Calculated properties

With r2SCAN+SOC, we obtain for the (110) surface of Mg3La4Ge [P4/mmm] (8.3 Å film) (remark: doubtful: it includes the strain energy of another functional's geometry) a surface energy of 0.82 J/m^2.
Calculations on the (001) surface of Ir3Co4 [P-1] (11.6 Å film) with HSE06 (remark: doubtful: it includes the strain energy of another functional's geometry) yield a surface energy of 1.63 J/m^2.
Calculations on a Li3SbNi2O6(010) slab [C2/m] (slab thickness = 8.9 Å) with r2SCAN+rVV10 yield a surface energy of 1.57 J/m^2.
With PET-MAD-S 1.6 (machine-learned potential), we obtain for a Ti3GaC(110) slab [C2/m] (slab thickness = 11.8 Å) a surface energy of 2.62 J/m^2.
Calculations on the (11-20) surface of YZrCu2Ga2 [P-6m2] (8.5 Å film) with PBEsol yield a surface energy of 1.81 J/m^2.
With PET-OMAD-S (machine-learned potential), we obtain for a Sc2HfCu(110) slab [P4/mmm] (slab thickness = 6.7 Å) a surface energy of 1.33 J/m^2.
With r²SCAN, we obtain for a tetragonal Rh2CoSb(100) slab (slab thickness = 3.9 Å) a surface energy of 1.66 J/m^2.
Calculations on the (010) surface of Sc5As4Se [Immm] (8.1 Å film) with r²SCAN yield a surface energy of 0.71 J/m^2.
Calculations on a Rh5InAl4(110) slab [P4/mmm] (slab thickness = 8.4 Å) with optB86b-vdW (remark: doubtful: it includes the strain energy of another functional's geometry) yield a surface energy of 2.06 J/m^2.
With r²SCAN, we obtain for an Y2MnAsO8(100) slab [I-4m2] (slab thickness = 7.1 Å) a surface energy of 0.64 J/m^2.
With HSE06, we obtain for the (100) surface of ScPd7Ge2 [I4/mmm] (4.0 Å film) (remark: doubtful: it includes the strain energy of another functional's geometry) a surface energy of 1.40 J/m^2.
With PBEsol, we obtain for the (10-10) surface of TiTaAl [P63/mmc] (3.9 Å film) a surface energy of 2.51 J/m^2.
Calculations on a Li2AuSn2(001) slab [I41/amd] (slab thickness = 14.7 Å) with BEEF-vdW (remark: doubtful: it includes the strain energy of another functional's geometry) yield a surface energy of 0.93 J/m^2.
Calculations on the (110) surface of CaV3O8 [C2/m] (9.3 Å film) with HSE06 (remark: doubtful: it includes the strain energy of another functional's geometry) yield a surface energy of 0.99 J/m^2.
With HSE06, we obtain for a NiAlS2(110) slab [I-42d] (slab thickness = 7.3 Å) (remark: doubtful: it includes the strain energy of another functional's geometry) a surface energy of 0.35 J/m^2.
With PBEsol, we obtain for a Sc3Zn4Al2(010) slab [C2/m] (slab thickness = 6.5 Å) a surface energy of 1.61 J/m^2.
With PET-OMat-S (machine-learned potential), we obtain for a Fe4Pt2Pd3(100) slab [C2/m] (slab thickness = 12.0 Å) a surface energy of 1.96 J/m^2.
With PBEsol, we obtain for a Sc2CrF8(110) slab [C2/m] (slab thickness = 5.1 Å) a surface energy of 0.46 J/m^2.
With r2SCAN+D3(BJ)-ATM+SOC, we obtain for a Hf5PtZn4(101) slab [P4/mmm] (slab thickness = 6.5 Å) (remark: doubtful: it includes the strain energy of another functional's geometry) a surface energy of 2.15 J/m^2.
Calculations on an AuCu3-type USn3(111) slab (slab thickness = 10.5 Å) with LDA (remark: not the ground state; doubtful: it includes the strain energy of another functional's geometry) yield a surface energy of 0.99 J/m^2.
With PBEsol, we obtain for a K2TiBr4I2(001) slab [C2/m] (slab thickness = 12.5 Å) a surface energy of 0.06 J/m^2.
Calculations on an YZn2Ga2(100) slab [P4/nmm] (slab thickness = 6.1 Å) with r2SCAN+SOC (remark: doubtful: it includes the strain energy of another functional's geometry) yield a surface energy of 1.24 J/m^2.
With PBEsol, we obtain for a MgHfAs2(11-20) slab [R-3m] (slab thickness = 9.5 Å) a surface energy of 1.25 J/m^2.
With PBEsol, we obtain for a Ru2CoNiGe4(010) slab [Cm] (slab thickness = 3.7 Å) a surface energy of 1.65 J/m^2.